According to MACE-MPA-0 (machine-learned potential), SiO2 (P3121, no. 152) (under 9 GPa pressure) has a relative enthalpy ΔH (vs. rutile phase) of 35.76 meV/atom.